First-principles data

crystal, space group, theory, result
monoclinic C₁₃H₁₀FNO₄S, Pc, r2SCAN, r2SCAN-calculated gap in the absence of spin-orbit effects 2.89 eV
monoclinic NiAu₅Ga₄, C2/m, r2SCAN, 3d-projected local density of states at the Fermi level per eV per nickel atom 0.52; 5d-projected local density of states at the Fermi level per eV per gold atom 0.095; 4s-projected local density of states at the Fermi level per eV per gallium atom 0.094; 4p-projected local density of states at the Fermi level per eV per gallium atom 0.37
monoclinic La₂B₃C₂, P2/m, r2SCAN, average QTAIM atomic volume of La 21.7 Å³; average QTAIM atomic volume of B 8.3 Å³; average QTAIM atomic volume of C 18.1 Å³
monoclinic K₃Ca₂UTe₆, C2/m, r2SCAN+rVV10, conduction-band effective mass 4.30 m_0